Simulation summary

interstitial N atom at the Ti(0001)/CoSi2(111) coincidence interface with Si termination on the CoSi2 side, one solute atom per 0.86 nm², matched at 7:12 surface cells, rotated by 10.9°, Ti strained by -2.2% and -2.2%
functional: r²SCAN
remark: not checked against measurements; an idealized interface, with no sites tried inside the Ti; the partner has distorted; the fracture surfaces are metastable; the host has moments that may be an artifact; the interface was relaxed in a higher electronic state; the conductor would break within itself first
surface segregation energy of an interstitial solute from bulk CoSi2 onto the CoSi2 fracture surface (< 0 when bound): -1.20 eV